Computed values

Pt<sub>4</sub>Ni<sub>3</sub>CoSe<sub>16</sub> (P1) by DFT-PBEsol (remark: doubtful: it includes the strain energy of another functional's geometry) -> mixing enthalpy with respect to P1 CoPtSe<sub>4</sub> and P1 NiPtSe<sub>4</sub> -2.461 meV atom⁻¹
Ga<sub>2</sub>In<sub>2</sub>N<sub>3</sub>As (P3m1) by sX-LDA -> calculated bandgap energy 0.00 eV